Computed values

According to MACE-MPA-0 (machine-learned potential), MgNiPt2 in Cmmm has a G_VRH of 71.23 GPa, an isotropic Young's modulus in the Voigt–Reuss–Hill (VRH) scheme of 186.1 GPa, a Poisson's ratio (Voigt–Reuss–Hill average) of 0.306, a polycrystalline P-wave velocity of 4.328 km s⁻¹, a polycrystalline transverse sound velocity of 2.286 km s⁻¹ and a θD from the mean sound velocity of 312.7 K.
At the MACE-MPA-0 (machine-learned potential) level, Al2Ga3P6Tl in P3m1 shows a G_VRH of 35.78 GPa, an isotropic Young's modulus in the Voigt–Reuss–Hill (VRH) scheme of 93.38 GPa, an elastic stiffness c11 of 127.4 GPa, an elastic stiffness c12 of 57.65 GPa, an elastic stiffness c13 of 46.50 GPa and an elastic stiffness c33 of 164.0 GPa.
At the BLYP level, Cl6InK3 in R-3 shows a G_VRH of 6.31 GPa, an isotropic Young's modulus in the Voigt–Reuss–Hill (VRH) scheme of 16.38 GPa, an elastic stiffness c11 of 23.76 GPa, an elastic stiffness c12 of 10.76 GPa, an elastic stiffness c13 of 8.19 GPa and an elastic stiffness c33 of 20.44 GPa.
According to DFT-PBEsol, Tl2SrPbBr6 in R3 has a G_VRH of 4.55 GPa, an isotropic Young's modulus in the Voigt–Reuss–Hill (VRH) scheme of 12.70 GPa, a highest phonon frequency at q = 0 for the cell used in the calculation of 144.1 cm-1, an enthalpy of mixing ΔH_mix from the R3c end members TlPbBr3 and TlSrBr3 of 4.537 meV per atom, a Poisson's ratio (Voigt–Reuss–Hill average) of 0.396 and a polycrystalline P-wave velocity of 2.245 km s⁻¹.
At the SevenNet-0 (machine-learned potential) level, CaNbB4 in P6/mmm shows a G_VRH of 103.7 GPa, an isotropic Young's modulus in the Voigt–Reuss–Hill (VRH) scheme of 269.1 GPa, an elastic stiffness c11 of 352.0 GPa, an elastic stiffness c12 of 161.3 GPa, an elastic stiffness c13 of 137.5 GPa and an elastic stiffness c33 of 422.3 GPa.
According to PET-OMAD-S (machine-learned potential), Na2PbSe2 in P-3m1 has a G_VRH of 16.85 GPa, an isotropic Young's modulus in the Voigt–Reuss–Hill (VRH) scheme of 43.15 GPa, an elastic stiffness c11 of 56.54 GPa, an elastic stiffness c12 of 22.51 GPa, an elastic stiffness c13 of 24.33 GPa and an elastic stiffness c33 of 42.02 GPa.
At the PET-OMAD-S (machine-learned potential) level, Mg2Pb2S3Se in R-3m shows a G_VRH of 34.51 GPa, an isotropic Young's modulus in the Voigt–Reuss–Hill (VRH) scheme of 87.38 GPa, an elastic stiffness c11 of 96.65 GPa, an elastic stiffness c12 of 38.94 GPa, an elastic stiffness c13 of 44.47 GPa and an elastic stiffness c33 of 113.8 GPa.
At the PET-OMAD-S (machine-learned potential) level, ReSb4V in Cm shows a G_VRH of 50.22 GPa, an isotropic Young's modulus in the Voigt–Reuss–Hill (VRH) scheme of 130.3 GPa, a Poisson's ratio (Voigt–Reuss–Hill average) of 0.297, a polycrystalline P-wave velocity of 4.214 km s⁻¹, a polycrystalline transverse sound velocity of 2.262 km s⁻¹ and a θD from the mean sound velocity of 275.1 K.
At the SevenNet-0 (machine-learned potential) level, Ag2F6GaLi in Fm-3m shows a G_VRH of 22.36 GPa, an isotropic Young's modulus in the Voigt–Reuss–Hill (VRH) scheme of 59.60 GPa, an elastic stiffness c11 of 81.10 GPa, an elastic stiffness c12 of 48.64 GPa, an elastic stiffness c44 of 27.70 GPa and a Poisson's ratio (Voigt–Reuss–Hill average) of 0.333.
According to PET-OMat-S (machine-learned potential), Cd2CoNi in P4/mmm has a G_VRH of 34.71 GPa, an isotropic Young's modulus in the Voigt–Reuss–Hill (VRH) scheme of 93.83 GPa, an elastic stiffness c11 of 143.1 GPa, an elastic stiffness c12 of 82.99 GPa, an elastic stiffness c13 of 98.09 GPa and an elastic stiffness c33 of 110.1 GPa.
At the DFT-r2SCAN level, lead niobate in C2/m shows a G_VRH of 44.73 GPa, an isotropic Young's modulus in the Voigt–Reuss–Hill (VRH) scheme of 116.3 GPa, a Poisson's ratio (Voigt–Reuss–Hill average) of 0.301, a polycrystalline P-wave velocity of 5.084 km s⁻¹ and a polycrystalline transverse sound velocity of 2.714 km s⁻¹. As measured, PbNb2O6 (Amm2) has a Young's modulus of 47 GPa (piezoelectric ceramic) and a longitudinal speed of sound of 3300 m/s (piezoelectric transducer ceramic).
At the PET-MAD-S 1.6 (machine-learned potential) level, NaP2RbZn2 in P4mm shows a G_VRH of 19.83 GPa, an isotropic Young's modulus in the Voigt–Reuss–Hill (VRH) scheme of 49.05 GPa, an elastic stiffness c11 of 83.73 GPa, an elastic stiffness c12 of 12.39 GPa, an elastic stiffness c13 of 16.43 GPa and an elastic stiffness c33 of 38.03 GPa.
According to PET-OMAD-S (machine-learned potential), AsN6PZn4 in Cm has a G_VRH of 86.53 GPa, an isotropic Young's modulus in the Voigt–Reuss–Hill (VRH) scheme of 222.3 GPa, a highest phonon frequency at q = 0 for the cell used in the calculation of 934.9 cm-1, an enthalpy of mixing ΔH_mix from the Cmc21 end members Zn2PN3 and Zn2AsN3 of 5.524 meV per atom, a Poisson's ratio (Voigt–Reuss–Hill average) of 0.284 and a polycrystalline P-wave velocity of 7.107 km s⁻¹.
According to MACE-MPA-0 (machine-learned potential), Cu3Ta in P-6m2 has a G_VRH of 20.02 GPa, an isotropic Young's modulus in the Voigt–Reuss–Hill (VRH) scheme of 56.80 GPa, an elastic stiffness c11 of 147.6 GPa, an elastic stiffness c12 of 137.0 GPa, an elastic stiffness c13 of 68.19 GPa and an elastic stiffness c33 of 202.9 GPa.
According to DFT-PBEsol, Cu2GaInMgS5 in Cm has a G_VRH of 26.75 GPa, an isotropic Young's modulus in the Voigt–Reuss–Hill (VRH) scheme of 71.71 GPa, a highest phonon frequency at q = 0 for the cell used in the calculation of 386.7 cm-1, an enthalpy of mixing ΔH_mix from the Cm end members MgCu2In2S5 and MgCu2Ga2S5 of 3.075 meV per atom, a Poisson's ratio (Voigt–Reuss–Hill average) of 0.340 and a polycrystalline P-wave velocity of 5.186 km s⁻¹.
At the MACE-MPA-0 (machine-learned potential) level, Cu2InRh in P4/mmm shows a G_VRH of 56.76 GPa, an isotropic Young's modulus in the Voigt–Reuss–Hill (VRH) scheme of 149.8 GPa, an elastic stiffness c11 of 190.3 GPa, an elastic stiffness c12 of 144.4 GPa, an elastic stiffness c13 of 100.9 GPa and an elastic stiffness c33 of 182.2 GPa.